amorphous form of InGaZnO4, O atom (bonded to 2 In and 1 Ga at 1.88 to 2.17 Å), defect-free, melt-quenched sample 7; r2SCAN (remark: such values missed their lab check; a learned potential made the glass); C_Q(¹⁷O): 6.48 MHz; asymmetry ηQ of the quadrupole coupling tensor: 0.49